PBE0-D3(BJ) on r2SCAN+rVV10 geometries run on amorphous TiSi2O6, one CO molecule, at one cell's bottleneck, in a ring of 3 Ti, 4 Si and 7 O atoms, centred 2.13 Å from the nearest atom of the undisturbed glass, closest contact C to O 2.46 Å (remark: not checked against measurements; a learned potential made the glass; counted from a lower form of the glass) finished: activation energy for diffusion, from the most stable site to the top of the easiest path through the glass = 1.46 eV
optB86b-vdW run on bilayer of MoSiGeN4 (N-Si-N-Mo-N-Ge-N from the bottom) in AbBcBbA CbBaBbC stacking, site letters run upward through the stack, cations lowercase and anions uppercase (remark: not checked against measurements) finished: E_rel (reference: AbBcBbA BaAcAaB stacking) = 39.26 meV per unit cell, van der Waals gap (distance between facing atomic planes) = 3.045 Å, electrostatic potential offset between vacuum plateaus (top minus bottom) = -1030.5 mV, rigid-layer shear (C) mode frequency = 9.6 cm⁻¹, wavenumber of the rigid-layer breathing mode = 27.9 cm⁻¹
CCSD(T)//ωB97X-D3(BJ) run on reaction of Al(C₂H₅)(CH₃O)₂ with CH₃OH to form Al(CH₃O)₃ and C₂H₆ in the gas phase finished: enthalpy of reaction at 298 K = -138.8 kJ/mol
r2SCAN on r2SCAN+rVV10 geometries run on bare monoclinic HfO2(-111), Cl atom (in Cl3Zr; bonded to Zr) of the adsorbed product of the step ZrCl4 → ZrCl3* + Cl*, coverage 0.76 per nm² (remark: the product may have lower forms) finished: ground-state Bader charge of Cl = -0.61 e, Bader charge on Cl in the core-hole state, including the charge of the hole = 0.10 e, gain in QTAIM electron population of the adsorbate due to the core hole (exaggerates the charge transfer) = 0.24
HSE06 on r2SCAN geometries run on amorphous Ga-Zn oxide (Ga:Zn = 1:5), O atom (bonded to 1 Ga and 3 Zn; 3.46 Å from the defect) at interstitial H (charge +1; as a hydroxyl; nearest metals Zn at 2.4 Å, Ga at 2.5 Å, Zn at 2.6 Å, Zn at 2.6 Å and Zn at 2.8 Å) (remark: such values missed their lab check; a learned potential made the glass; includes a lasting rearrangement of the glass) finished: ¹⁷O quadrupole coupling C_Q (eQV_zz/h) = 2.89 MHz
HSE06 on r2SCAN+rVV10 geometries run on antipolar orthorhombic (Pbca) ZrO2 with Er on 6.25% of the cation sites and compensating vacancies on 1.56% of the O sites, clamped to the polar phase's (111) plane at 0% biaxial strain, in its own lowest orientation, one quasi-random Zr30Er2O63 cell (remark: not checked against measurements; 4f levels left out) finished: ΔE_HOMO relative to the polar Pca2_1 film, aligned at the anions = -0.11 eV, CBM position referenced to the CBM of the polar Pca21 film, using anion alignment = 0.00 eV
r2SCAN on HSE06 geometries run on ordered Hf₀.₅Zr₀.₅O₂ [#7], tungsten-gallium pair (W_Hf–Ga_Hf), polar orthorhombic phase, Hf and Zr in alternate (001) planes, charge 0, spin 1/2, about C1 symmetry, nucleus: W with 7 O at 1.89 to 2.28 Å, part of the defect and with the most spin finished: Voronoi spin population of the atom = 0.732 electrons
PBEsol run on a-SiO₂ (4.1 OH/nm²), band of the antisymmetric Si-O stretch of O bonded to two Si (one mode per cell) at the reacting site before the step O-H* + O-Si(nPr)Cl2* → (O)2Si(nPr)Cl* + HCl (earlier: Si(nPr)Cl3 binds at O-H and loses Cl as HCl), 1.5 nm² per periodic cell (remark: such values missed their lab check in r2SCAN+rVV10; one small patch, and a learned potential made the glass) finished: harmonic normal-mode frequency = 1084 cm⁻¹
harmonic transition-state theory on rev-vdW-DF2 run on Rh(CH₂CHCH₂)₂* + O* → Rh(CH₂CHCH₂)(CH₂CHCH)* + OH* step on the (100) surface of Rh (remark: this method missed its lab check on barriers) finished: log10 of the forward rate coefficient in s⁻¹ per surface site at 200 °C, for unit coverages of the reactants = 3.8, log10 of the forward rate coefficient in s⁻¹ per surface site at 300 °C, for unit coverages of the reactants = 5.3, log10 of the forward rate coefficient in s⁻¹ per surface site at 400 °C, for unit coverages of the reactants = 6.4, log10 of the reverse reaction rate per site in s⁻¹ at unit coverages and 300 °C = 3.4
optB86b-vdW run on 6-layer WS₂ with the layer registry AbA/BcB/AbA/CaC/BcB/CaC, site letters run upward through the stack, cations lowercase and anions uppercase (remark: not checked against measurements; this method probably binds layers somewhat too strongly) finished: interlayer E_bind (per interface) = 25.14 meV/Å^2
r2SCAN+rVV10 run on Pr-substituted m-phase Hf₀.₅Zr₀.₅O₂ (P21/c) with a Pr cation fraction of 12.5% and a compensating O-vacancy fraction of 3.12%, unstressed, disorder represented by a single Hf₁₄Zr₁₄Pr₄O₆₂ quasirandom cell finished: ECN of Pr = 6.7, average bond length of Pr = 2.369 Å, ECN of Hf = 6.5, average bond length of Hf = 2.122 Å, ECN of Zr = 6.5, average bond length of Zr = 2.140 Å
r2SCAN+rVV10 run on polar Pca2₁ ZrO₂ with cation-site fractions of 6.25% La and 6.25% Nb, (001) film under 0% biaxial strain, one quasirandom Zr₂₈La₂Nb₂O₆₄ supercell, lowest of the unconstrained polarization-reversal paths found, 32 f.u. reversed finished: volume per cation at the transition state = 34.63 Å³, calculated E_g (at the transition state) = 3.66 eV
HSE06 on r2SCAN geometries run on excess Tl atom dissolved in fluorosilicate glass (SiOF) at 7% F, average of the lowest-energy sites of the cells (remark: not checked against measurements; the glass is a bond-switching model; a charge between them is left out, as it didn't stay on the guest; inside a band) finished: charge-state transition level (3+/+) referenced to the VBM = -0.99 eV
HSE06 run on monoclinic ZrO₂, chromium substituting for zirconium (Cr_Zr), charge +1, spin 1/2, about C1 symmetry, nucleus: O with 1 Cr at 1.84 Å and 2 Zr at 2.11 to 2.13 Å, 1.84 Å from the atom with the most spin finished: p-projected spin magnetization within the atom's PAW sphere = -0.022 electrons
G0W0@ωB97X-D3(BJ)//ωB97X-D3(BJ) run on gaseous [NbCl5]2, name: niobium pentachloride dimer (remark: not checked against measurements) finished: BE of occupied level 1 (levels counted from the highest, degeneracies grouped) = 11.2 eV, BE of occupied level 2 (levels counted from the highest, degeneracies grouped) = 11.5 eV, BE of occupied level 3 (levels counted from the highest, degeneracies grouped) = 11.9 eV, BE of occupied level 4 (levels counted from the highest, degeneracies grouped) = 12.3 eV, BE of occupied level 5 (levels counted from the highest, degeneracies grouped) = 12.5 eV, BE of occupied level 6 (levels counted from the highest, degeneracies grouped) = 12.6 eV
r2SCAN+rVV10 run on shorted MIM capacitor with a wurtzite Al₀.₆₇Sc₀.₃₃N(0001) dielectric and Mo(110) electrodes, 8 cation planes thick, ordered alloy with zigzag chains of the rarer cation, bcc Mo strained to fit the film, single domain, with Mg in place of all the outermost cations at its top interface, polarized toward the top interface (remark: not checked against measurements) finished: bulk value of the average out-of-plane cation–anion polar shift = 0.50 Å